inverse spinel SnZn₂O₄ (space group P4₁22, No. 91), W interstitial (Wᵢ)
functional: r²SCAN
remark: the spin is unsure; a lower state may be missing; the guest may have taken a host atom's site; this charge state isn't settled
local moment on the W atom (charge +5, in its PAW sphere): 0.83 μB
local moment on the W atom (charge +4, in its PAW sphere): 1.67 μB